Calculated properties

With DFT-r2SCAN, we obtain for Cu3AgCd2Si2S4Te4 (C2) a V/N of 24 Å^3/atom.

Calculations on Ca6AlSnO2 (Fm-3m) with DFT-PBEsol yield a V/N of 22 Å^3/atom.

Calculations on Mn<sub>2</sub>FeCo<sub>4</sub>Ni<sub>5</sub> (#25) ((001) in-plane biaxial strain of -1.5%) with MEAM (force field) yield a strain energy of 4.023 meV atom⁻¹ and a direction-averaged in-plane stress σ<sub>ip</sub> (positive for tension) of -3.911 GPa.

With PET-OMat-S (machine-learned potential), we obtain for Pt<sub>2</sub>Mg<sub>3</sub> (#164) a second-order elastic constant C<sub>44</sub> of 35.25 GPa, a polycrystalline Poisson's ratio ν (Hill average) of 0.313, a longitudinal sound velocity v<sub>l</sub> (polycrystalline) of 4.042 km s⁻¹, a polycrystalline transverse sound velocity of 2.109 km s⁻¹ and an elastic Debye temperature θ<sub>D</sub> of 264.1 K.

With LAK, we obtain for NbRu<sub>5</sub>Ge<sub>4</sub> (#123) a V/N of 15 Å^3/atom.

Calculations on Cs2WO3 (P-62c) with DFT-PBEsol yield a total (electronic + ionic) dielectric constant of 7.

Calculations on Y<sub>2</sub>BiO<sub>2</sub> (#139) with DFT-PBEsol yield a bulk modulus K of 75 GPa.

Calculations on PtSn<sub>2</sub>V<sub>2</sub>S<sub>10</sub> (#164) with GAM yield a spin polarization ratio near the Fermi energy of 78.47 % and a largest local magnetic moment (spin contribution) of 1.517 Bohr magnetons.